Simulation summary

* amorphous SiO2 with 4.1 OH per nm², band of the antisymmetric C-H stretch of CH3 bonded to C (2 modes per cell) at the reacting site after the step O-H* + SiMe3(OEt) → O-SiMe2(OEt)* + CH4, 1.5 nm² cell: DFT-PBEsol (remark: not checked against measurements; one small patch, and a learned potential made the glass; the product may have lower forms; rough, from few k-points) infrared intensity (per cell, summed over both in-plane directions) 240 km/mol